When an In atom (bonded to 6 O; 3.07 Å from the defect) at an O vacancy holding one H (charge -1; as H on metal; the missing O was bonded to 2 In and 2 Zn; nearest metals Zn at 1.9 Å, In at 1.9 Å, Zn at 2.4 Å, In at 2.6 Å and Zn at 3.0 Å) in amorphous In-Zn-O with In:Zn = 1:2 is calculated with LAK on r²SCAN geometries (remark: such values missed their lab check, which had only other elements; a learned potential made the glass; it may ionize in a larger cell; metals trap two of the electrons, and in HSE06 such forms are almost never as stable as charge +1), the quadrupole coupling constant C_Q of ¹¹⁵In is 135 MHz.